Simulation summary

Compound; System; Functional; Remark; Transition-state level, with the zero of energy at the separated reactants [eV]; Barrier height measured from the adsorbed state [eV]
amorphous SiO2 with 4.1 OH per nm²; "reaction [C4H7O2]* + MoCl5 → Cl* + [C4H7O2]MoCl4 at a full inhibitor layer of butanoic acid (bound by nPrCOOH + OH* → C4H7O2* + H2O; 3.4 per nm²), 1.45 nm² cell"; HSE06-D3(BJ)//r²SCAN+rVV10; "not checked against measurements; an unconfirmed saddle; one patch of a glass that a learned potential made; the slab has a lower form"; 0.73; 2.05